{"formula": "amorphous InGaZnO4", "case": "Zn atom (bonded to 5 O; 3.97 Å from the defect) at interstitial H (charge -1; as a hydroxyl; nearest metals Ga at 2.3 Å, Ga at 2.4 Å, Zn at 2.4 Å, In at 2.6 Å and Zn at 2.7 Å)", "xc": "LAK on r²SCAN geometries", "remark": "such values missed their lab check; a learned potential made the glass; it may ionize in a larger cell; metals trap two of the electrons, and in HSE06 such forms are almost never as stable as charge +1; includes a lasting rearrangement of the glass; the sign means little, as η is near 1", "⁶⁷Zn quadrupole coupling C_Q (eQV_zz/h) [MHz]": -12.0}